The reaction Si-H + H2O → Si-OH + H2 of one molecule with one Si-H bond in a-Si:H (10% H, H12Si108 cell) (at one 1.5 Å bond picked for a low transition state, with the attacked Si bonded to H at 1.50, Si at 2.32, Si at 2.37 and Si at 2.38 Å, and the leaving H to 1 Si) was studied in transition-state theory on r2SCAN+rVV10 (remark: not checked against measurements; a learned potential made the glass; other bonds change too; some cells of the glass have a lower form; no tunnelling or back reaction), where its log10 of the reaction rate per bond in s⁻¹ at 400 °C, in equilibrium with the gas at 1 bar equals -5.1 and its log10 of the reaction rate per bond in s⁻¹ at 900 °C, in equilibrium with the gas at 1 bar equals -0.4.
Within transition-state theory on r2SCAN+rVV10, the reaction Al-O + H2 → Al-H + H-O of one molecule with one Al-O bond in amorphous phase of Al2O3 (one representative bond, d(Al–O) = 1.79 Å, forming ∠Al–O–Al = 121° and 129°, attacked Al bound to 5 O, leaving O to 3 Al) (remark: not checked against measurements; a learned potential made the glass; the search is unsure in glasses with a metal; rough, as the saddle's unstable mode wasn't resolved; the attacked bond doesn't fully break; a higher saddle may lie on the way; no tunnelling or back reaction) is found to have a log10 of the reaction rate per bond in s⁻¹ at 400 °C, in equilibrium with the gas at 1 bar of -14.9 and a log10 of the reaction rate per bond in s⁻¹ at 900 °C, in equilibrium with the gas at 1 bar of -6.0.
Within transition-state theory on r2SCAN+rVV10, the reaction Si-O + H2O → Si-OH + H-O of one molecule with one Si-O bond in amorphous phase of Na2Si2O5 (one site selected for a low-lying product, d(Si–O) = 1.67 Å, attacked Si with 4 O neighbors, leaving O with 2 Si and 1 Na, ∠ at O = 92° and 150° from this bond) (remark: not checked against measurements; a learned potential made the glass; other bonds change too; may be several orders of magnitude too high; the search is unsure in glasses with a metal; rough, as the saddle's unstable mode wasn't resolved; no tunnelling or back reaction) is found to have a log10 of the reaction rate per bond in s⁻¹ at 25 °C, in equilibrium with the gas at 1 bar of -6.1.
Within transition-state theory on r2SCAN+rVV10, the reaction Si-N + NH3 → Si-NH2 + H-N of one molecule with one Si-N bond in amorphous phase of Si4O5N2 (attack at Si bearing 1 O and 3 N, one 1.71 Å bond chosen as representative, leaving N attached to 3 Si with its other bonds 113° and 119° from it) (remark: not checked against measurements; a learned potential made the glass; other bonds change too; may be several orders of magnitude too high; the attacked bond doesn't fully break; no tunnelling or back reaction) is found to have a log10 of the reaction rate per bond in s⁻¹ at 25 °C, in equilibrium with the gas at 1 bar of -29.0.
Within transition-state theory on r2SCAN+rVV10, the reaction Si-O + H2O → Si-OH + H-O of one molecule with one Si-O bond in amorphous Al2SiO5 (at one 1.61 Å bond picked as typical, with the attacked Si bonded to 4 O, and the leaving O to 2 Si at an angle of 144° to the bond) (remark: not checked against measurements; a learned potential made the glass; other bonds change too; the search is unsure in glasses with a metal; the highest of 2 saddles; a higher saddle may lie on the way; no tunnelling or back reaction) is found to have a log10 of the reaction rate per bond in s⁻¹ at 400 °C, in equilibrium with the gas at 1 bar of -5.9 and a log10 of the reaction rate per bond in s⁻¹ at 900 °C, in equilibrium with the gas at 1 bar of -0.1.
The reaction Hf-N + H2O → Hf-OH + H-N of one molecule with one Hf-N bond in amorphous phase of Hf2Si2O5N2 (for cleavage of one representative 2.08 Å bond between the attacked Hf, bound to 5 O and 2 N, and the leaving N, bridging 1 Si and 2 Hf at 106° and 122° to the bond) was studied in transition-state theory on r2SCAN+rVV10 (remark: not checked against measurements; a learned potential made the glass; other bonds change too; the search is unsure in glasses with a metal; the attacked bond doesn't fully break; no tunnelling or back reaction), where its log10 of the reaction rate per bond in s⁻¹ at 400 °C, in equilibrium with the gas at 1 bar equals -1.4 and its log10 of the reaction rate per bond in s⁻¹ at 900 °C, in equilibrium with the gas at 1 bar equals 1.2.
The reaction In-O + H2O → In-OH + H-O of one molecule with one In-O bond in amorphous phase of InGaZnO4 (single representative site, r(In–O) = 2.19 Å, 6 O on the attacked In, 4 In on the leaving O, angles to the bond 108°/112°/139°) was studied in transition-state theory on r2SCAN+rVV10 (remark: not checked against measurements; a learned potential made the glass; other bonds change too; may be several orders of magnitude too high; the search is unsure in glasses with a metal; the attacked bond doesn't fully break; no tunnelling or back reaction), where its log10 of the reaction rate per bond in s⁻¹ at 25 °C, in equilibrium with the gas at 1 bar equals -13.7.
The reaction P=O + H2O → P(OH)-OH of one molecule with one P=O bond in borophosphosilicate glass with three B and two P to 14 Si (modelled as Si28B6P4O75) (at one 1.45 Å bond picked for a low transition state, with the attacked P bonded to 4 O, and the double bond's O to 1 P) was studied in transition-state theory on r2SCAN+rVV10 (remark: not checked against measurements; the glass is a bond-switching model; other bonds change too; may be several orders of magnitude too high; the highest of 2 saddles; rough, as the saddle's unstable mode wasn't resolved; a higher saddle may lie on the way; no tunnelling or back reaction), where its log10 of the reaction rate per bond in s⁻¹ at 25 °C, in equilibrium with the gas at 1 bar equals -7.4.
Within transition-state theory on r2SCAN+rVV10, the reaction Si-O + H2O → Si-OH + H-O of one molecule with one Si-O bond in amorphous phase of ZrSiO4 (one site chosen for a low-lying TS, bond length 1.64 Å, attacked Si neighbors: 4 O, leaving O neighbors: 1 Si + 2 Zr, angles to the bond: 100°, 137°) (remark: not checked against measurements; a learned potential made the glass; other bonds change too; the search is unsure in glasses with a metal; the highest of 2 saddles; the attacked bond doesn't fully break; no tunnelling or back reaction) is found to have a log10 of the reaction rate per bond in s⁻¹ at 400 °C, in equilibrium with the gas at 1 bar of 4.4 and a log10 of the reaction rate per bond in s⁻¹ at 900 °C, in equilibrium with the gas at 1 bar of 5.0.
Within transition-state theory on r2SCAN+rVV10, the reaction Si-O + NH3 → Si-NH2 + H-O of one molecule with one Si-O bond in normal-density amorphous SiO2 generated by bond switching (attack on the Si of an SiO4 unit at one 1.63 Å bond chosen for a low saddle point, leaving O shared by 2 Si with a bridging angle of 133°) (remark: not checked against measurements; the glass is a bond-switching model; other bonds change too; may be several orders of magnitude too high; no tunnelling or back reaction) is found to have a log10 of the reaction rate per bond in s⁻¹ at 25 °C, in equilibrium with the gas at 1 bar of -5.2.
The reaction Si-N + NH3 → Si-NH2 + H-N of one molecule with one Si-N bond in amorphous phase of Si2N2O (one representative bond, d(Si–N) = 1.75 Å, forming ∠Si–N–Si = 90° and 151°, attacked Si bound to 4 N, leaving N to 3 Si) was studied in transition-state theory on r2SCAN+rVV10 (remark: not checked against measurements; a learned potential made the glass; other bonds change too; the highest of 2 saddles; leaves out any barrier to the bond's final parting; no tunnelling or back reaction), where its log10 of the reaction rate per bond in s⁻¹ at 400 °C, in equilibrium with the gas at 1 bar equals -17.9 and its log10 of the reaction rate per bond in s⁻¹ at 900 °C, in equilibrium with the gas at 1 bar equals -8.3.
Within transition-state theory on r2SCAN+rVV10, the reaction B-N + H2O → B-OH + H-N of one molecule with one B-N bond in amorphous SiBCN with 8% H (modelled as Si28B24N54C8H10) (at one 1.45 Å bond picked for a low transition state, with the attacked B bonded to 3 N, and the leaving N to 1 H and 2 B at angles of 104° and 118° to the bond) (remark: not checked against measurements; the glass is a bond-switching model; other bonds change too; this glass's gap and easiest reactions may be those of defects; may be several orders of magnitude too high; the attacked bond doesn't fully break; no tunnelling or back reaction) is found to have a log10 of the reaction rate per bond in s⁻¹ at 25 °C, in equilibrium with the gas at 1 bar of 1.6.
The reaction Si-H + NH3 → Si-NH2 + H2 of one molecule with one Si-H bond in non-crystalline SiC hydrogenated to 42 at.% H (cell formula Si40C44H60) (one site selected for low final-state energy, d(Si–H) = 1.5 Å, attacked Si with 1 H and 3 C neighbors, leaving H with 1 Si) was studied in transition-state theory on r2SCAN+rVV10 (remark: not checked against measurements; the glass is a bond-switching model; other bonds change too; no tunnelling or back reaction), where its log10 of the reaction rate per bond in s⁻¹ at 400 °C, in equilibrium with the gas at 1 bar equals -7.8 and its log10 of the reaction rate per bond in s⁻¹ at 900 °C, in equilibrium with the gas at 1 bar equals -2.2.
The reaction Si-O + HCl → Si-Cl + H-O of one molecule with one Si-O bond in Si32P4O74 model of phosphosilicate glass with one phosphorus atom per eight silicon atoms (scission of one 1.63 Å bond chosen for its low-energy product, with 4 O around the attacked silicon and 2 Si subtending 137° at the leaving oxygen) was studied in transition-state theory on r2SCAN+rVV10 (remark: not checked against measurements; the glass is a bond-switching model; may be several orders of magnitude too high; rough, as the saddle's unstable mode wasn't resolved; no tunnelling or back reaction), where its log10 of the reaction rate per bond in s⁻¹ at 25 °C, in equilibrium with the gas at 1 bar equals -34.2.
Within transition-state theory on r2SCAN+rVV10, the reaction Si-C + H2O → Si-OH + H-C of one molecule with one Si-C bond in hydrogenated amorphous silicon carbon nitride (SiCN:H) with 21 at.% H (model composition Si46N32C26H28) (one bond selected for low E_TS, r = 1.92 Å, θ(Si–C–X) = 84°/111°/113°, nearest neighbors of attacked Si: 2 N and 2 C, of leaving C: 1 H and 3 Si) (remark: not checked against measurements; the glass is a bond-switching model; other bonds change too; this glass's gap and easiest reactions may be those of defects; the highest of 2 saddles; rough, as the saddle's unstable mode wasn't resolved; a higher saddle may lie on the way; counted from a lower form of the glass; no tunnelling or back reaction) is found to have a log10 of the reaction rate per bond in s⁻¹ at 400 °C, in equilibrium with the gas at 1 bar of 0.4 and a log10 of the reaction rate per bond in s⁻¹ at 900 °C, in equilibrium with the gas at 1 bar of 2.0.
Within transition-state theory on r2SCAN+rVV10, the reaction Si-O + H2O → Si-OH + H-O of one molecule with one Si-O bond in amorphous phase of La2Si2O7 (one typical bond, r(Si–O) = 1.6 Å, CN(attacked Si) = 4 O, CN(leaving O) = 1 Si + 2 La, θ at O = 124°, 134° relative to the bond) (remark: not checked against measurements; a learned potential made the glass; other bonds change too; may be several orders of magnitude too high; the search is unsure in glasses with a metal; the highest of 3 saddles; rough, as the saddle's unstable mode wasn't resolved; a higher saddle may lie on the way; no tunnelling or back reaction) is found to have a log10 of the reaction rate per bond in s⁻¹ at 25 °C, in equilibrium with the gas at 1 bar of -15.3.
Within transition-state theory on r2SCAN+rVV10, the reaction Si-O + HF → Si-F + H-O of one molecule with one Si-O bond in amorphous Si36O75H6 cell representing SiO2 with one OH per six silicon atoms (attack on the Si of an SiO4 unit at one 1.64 Å bond chosen for a low saddle point, leaving O shared by 2 Si with a bridging angle of 120°) (remark: not checked against measurements; the glass is a bond-switching model; may be several orders of magnitude too high; counted from a lower form of the glass; no tunnelling or back reaction) is found to have a log10 of the reaction rate per bond in s⁻¹ at 25 °C, in equilibrium with the gas at 1 bar of -4.0.
The reaction Ga-O + H2O → Ga-OH + H-O of one molecule with one Ga-O bond in amorphous phase of Ga2O3 (one representative bond, d(Ga–O) = 1.84 Å, forming ∠Ga–O–Ga = 99° and 129°, attacked Ga bound to 5 O, leaving O to 3 Ga) was studied in transition-state theory on r2SCAN+rVV10 (remark: not checked against measurements; a learned potential made the glass; other bonds change too; may be several orders of magnitude too high; the search is unsure in glasses with a metal; the attacked bond doesn't fully break; no tunnelling or back reaction), where its log10 of the reaction rate per bond in s⁻¹ at 25 °C, in equilibrium with the gas at 1 bar equals -16.6.
Within transition-state theory on r2SCAN+rVV10, the reaction Si-O + NH3 → Si-NH2 + H-O of one molecule with one Si-O bond in amorphous SiOₓ with x = 1.75 (modelled as Si40O70) (at one 1.61 Å bond picked as typical, with the attacked Si bonded to 4 O, and the leaving O to 2 Si at an angle of 142° to the bond) (remark: not checked against measurements; the glass is a bond-switching model; other bonds change too; may be several orders of magnitude too high; rough, as the saddle's unstable mode wasn't resolved; no tunnelling or back reaction) is found to have a log10 of the reaction rate per bond in s⁻¹ at 25 °C, in equilibrium with the gas at 1 bar of -23.3.
Within transition-state theory on r2SCAN+rVV10, the reaction Zr-O + H2 → Zr-H + H-O of one molecule with one Zr-O bond in amorphous phase of ZrO2 (one representative bond, d(Zr–O) = 2.02 Å, forming ∠Zr–O–Zr = 107° and 145°, attacked Zr bound to 7 O, leaving O to 3 Zr) (remark: not checked against measurements; a learned potential made the glass; other bonds change too; the search is unsure in glasses with a metal; the attacked bond doesn't fully break; no tunnelling or back reaction) is found to have a log10 of the reaction rate per bond in s⁻¹ at 400 °C, in equilibrium with the gas at 1 bar of -11.4 and a log10 of the reaction rate per bond in s⁻¹ at 900 °C, in equilibrium with the gas at 1 bar of -3.8.
The reaction Hf-O + H2O → Hf-OH + H-O of one molecule with one Hf-O bond in amorphous phase of HfSiO4 (one representative bond, d(Hf–O) = 2.07 Å, forming ∠Hf–O–Hf = 98° and 138°, attacked Hf bound to 6 O, leaving O to 3 Hf) was studied in transition-state theory on r2SCAN+rVV10 (remark: not checked against measurements; a learned potential made the glass; other bonds change too; may be several orders of magnitude too high; the search is unsure in glasses with a metal; the attacked bond doesn't fully break; no tunnelling or back reaction), where its log10 of the reaction rate per bond in s⁻¹ at 25 °C, in equilibrium with the gas at 1 bar equals -9.4.
Within transition-state theory on r2SCAN+rVV10, the reaction Mg-O + H2O → Mg-OH + H-O of one molecule with one Mg-O bond in amorphous phase of MgSiO3 (a single bond of length 1.91 Å selected for low TS energy, target Mg bound to 5 O, departing O bound to 1 Si plus 2 Mg at 88° and 170° from the bond) (remark: not checked against measurements; a learned potential made the glass; other bonds change too; may be several orders of magnitude too high; the search is unsure in glasses with a metal; the attacked bond doesn't fully break; no tunnelling or back reaction) is found to have a log10 of the reaction rate per bond in s⁻¹ at 25 °C, in equilibrium with the gas at 1 bar of 3.7.
Within transition-state theory on r2SCAN+rVV10, the reaction Mg-O + H2O → Mg-OH + H-O of one molecule with one Mg-O bond in amorphous phase of CaMgSi2O6 (at one 1.91 Å bond picked as typical, with the attacked Mg bonded to 4 O, and the leaving O to 1 Si, 1 Mg and 1 Ca at angles of 98° and 142° to the bond) (remark: not checked against measurements; a learned potential made the glass; other bonds change too; may be several orders of magnitude too high; the search is unsure in glasses with a metal; the attacked bond doesn't fully break; no tunnelling or back reaction) is found to have a log10 of the reaction rate per bond in s⁻¹ at 25 °C, in equilibrium with the gas at 1 bar of -14.7.
Within transition-state theory on r2SCAN+rVV10, the reaction Si-C + NH3 → Si-NH2 + H-C of one molecule with one Si-C bond in a-SiOCN (11 at.% H, Si40O40N18C10H14 supercell) (single typical site: bond length 1.84 Å, Si under attack with 1 O and 3 C neighbors, departing C with 2 H and 2 Si neighbors and angles to the bond of 105°, 109° and 114°) (remark: not checked against measurements; the glass is a bond-switching model; other bonds change too; may be several orders of magnitude too high; no tunnelling or back reaction) is found to have a log10 of the reaction rate per bond in s⁻¹ at 25 °C, in equilibrium with the gas at 1 bar of -37.8.